crystal & space group & system & theory & energy relative to the unstrained structure [meV per atom] & average in-plane stress (tensile positive) [GPa] \\
\hline
vacancy-ordered double perovskite Rb$_{2}$SnBr$_{6}$ & Fm-3m, cubic & (110) biaxial strain, ε = +3% & DFT-LDA & 7.813 & 1.306 \\
Y2Sc4InN7 & R3m & +2% biaxial strain in the (11-20) plane & DFT (PBE) & 11.81 & 7.379 \\